Simulation summary

[HSE06-D3(BJ) on r²SCAN+rVV10 geometries] antiparallel bilayer of BN midway between Ab Ba and Ab Cb stacking, stacking written from the bottom layer up, anion sites capitalized (remark: not checked against measurements; sensitive to the layer spacing, which this method didn't relax): energy relative to Ab Ba stacking = 5.67 meV per unit cell